DFT results

Crystal & System & Method & Remark & Result \\
\hline
α-cristobalite SiO2(101) with 4.9 single silanols per nm² & reaction O-H* + TiBr4 → O-TiBr3* + HBr (first ligand exchange), 1.63 nm² cell & transition-state theory on RPBE//r2SCAN+rVV10 & r2SCAN+rVV10 missed its lab check on barriers & log10 of the rate of crossing the barrier in s⁻¹ (from the gas at 1 Torr, per free site, 100 °C) -15.3; log10 of the rate of crossing the barrier in s⁻¹ (from the gas at 1 Torr, per free site, 200 °C) -12.2; log10 of the rate of crossing the barrier in s⁻¹ (from the gas at 1 Torr, per free site, 300 °C) -10.1; log10 of the rate of crossing the barrier in s⁻¹ (from the gas at 1 Torr, per free site, 400 °C) -8.7 \\
SiMe3Cl adsorbed on a free monolayer of WS2 & coverage 0.72 per nm², intact & r2SCAN+rVV10 & - & shortest nonbonded distance from adsorbate H to surface S 2.97 Å \\